Calculated properties

formula, symmetry, method, result
orthorhombic In2SiF6, Fmmm, r2SCAN+rVV10, axial strain ε_a (%) at a volume strain of 1% 0.24; Δb/b (%) per 1% ΔV/V 0.16; percentage lattice strain Δc/c at 1% volume dilatation 0.60
tetragonal Al3Na5F14, P4/mnc, DFT-r2SCAN, axial strain ε_a (%) at a volume strain of 1% 0.34; percentage lattice strain Δc/c at 1% volume dilatation 0.32
tetragonal In4CdI6, P4/mnc, r2SCAN+rVV10, axial strain ε_a (%) at a volume strain of 1% 0.38; percentage lattice strain Δc/c at 1% volume dilatation 0.24
tetragonal Zn4Gd8Ba5O21, I4/m, DFT-r2SCAN, axial strain ε_a (%) at a volume strain of 1% 0.36; percentage lattice strain Δc/c at 1% volume dilatation 0.28
YRh3Si2, Imma, DFT-r2SCAN, axial strain ε_a (%) at a volume strain of 1% 0.25; Δb/b (%) per 1% ΔV/V 0.38; percentage lattice strain Δc/c at 1% volume dilatation 0.37
orthorhombic Ti2MgO5, Cmc2_1, DFT-r2SCAN, axial strain ε_a (%) at a volume strain of 1% 0.19; Δb/b (%) per 1% ΔV/V 0.43; percentage lattice strain Δc/c at 1% volume dilatation 0.38
trigonal Ta2MgO6, P321, DFT-r2SCAN, axial strain ε_a (%) at a volume strain of 1% 0.36; percentage lattice strain Δc/c at 1% volume dilatation 0.28
HfPd5Si, P4/mmm, DFT-r2SCAN, axial strain ε_a (%) at a volume strain of 1% 0.34; percentage lattice strain Δc/c at 1% volume dilatation 0.32
YNiAl4Ge2, R-3m, DFT-r2SCAN, axial strain ε_a (%) at a volume strain of 1% 0.32; percentage lattice strain Δc/c at 1% volume dilatation 0.37
monoclinic B3AsO6, C2, DFT-r2SCAN, axial strain ε_a (%) at a volume strain of 1% -0.30; Δb/b (%) per 1% ΔV/V 1.09; percentage lattice strain Δc/c at 1% volume dilatation 0.23
orthorhombic CdHg2Te2S, Cmc2_1, r2SCAN+rVV10, axial strain ε_a (%) at a volume strain of 1% 0.35; Δb/b (%) per 1% ΔV/V 0.36; percentage lattice strain Δc/c at 1% volume dilatation 0.29
monoclinic VCaF5, C2/c, r2SCAN+U, axial strain ε_a (%) at a volume strain of 1% 0.27; Δb/b (%) per 1% ΔV/V 0.36; percentage lattice strain Δc/c at 1% volume dilatation 0.35
tetragonal Cu2AgPS4, I-42m, DFT-r2SCAN, axial strain ε_a (%) at a volume strain of 1% 0.27; percentage lattice strain Δc/c at 1% volume dilatation 0.45
hexagonal GaSr3N3, P6_3/m, DFT-r2SCAN, axial strain ε_a (%) at a volume strain of 1% 0.36; percentage lattice strain Δc/c at 1% volume dilatation 0.27
tetragonal Co2KSe2, I4/mmm, DFT-r2SCAN, axial strain ε_a (%) at a volume strain of 1% 0.26; percentage lattice strain Δc/c at 1% volume dilatation 0.49
hcp Ni, -, DFT-r2SCAN, axial strain ε_a (%) at a volume strain of 1% 0.31; percentage lattice strain Δc/c at 1% volume dilatation 0.38
Nb2CS MAX phase, P6_3/mmc, DFT-r2SCAN, axial strain ε_a (%) at a volume strain of 1% 0.40; percentage lattice strain Δc/c at 1% volume dilatation 0.20
MnAu2, I4/mmm, DFT-r2SCAN, axial strain ε_a (%) at a volume strain of 1% 0.40; percentage lattice strain Δc/c at 1% volume dilatation 0.19
Ti8AlC4, I4/m, DFT-r2SCAN, axial strain ε_a (%) at a volume strain of 1% 0.36; percentage lattice strain Δc/c at 1% volume dilatation 0.27
tetragonal FeCuLuBaO5, P4mm, r2SCAN+U, axial strain ε_a (%) at a volume strain of 1% 0.09; percentage lattice strain Δc/c at 1% volume dilatation 0.82
In2AlSb3, I-4m2, r2SCAN+rVV10, axial strain ε_a (%) at a volume strain of 1% 0.33; percentage lattice strain Δc/c at 1% volume dilatation 0.33
tetragonal Ga2CoSe4, I-4, DFT-r2SCAN, axial strain ε_a (%) at a volume strain of 1% 0.36; percentage lattice strain Δc/c at 1% volume dilatation 0.28
SnS2, R-3m, r2SCAN+rVV10, axial strain ε_a (%) at a volume strain of 1% 0.09; percentage lattice strain Δc/c at 1% volume dilatation 0.82
orthorhombic InSbS3, Pnma, r2SCAN+rVV10, axial strain ε_a (%) at a volume strain of 1% 0.30; Δb/b (%) per 1% ΔV/V 0.14; percentage lattice strain Δc/c at 1% volume dilatation 0.56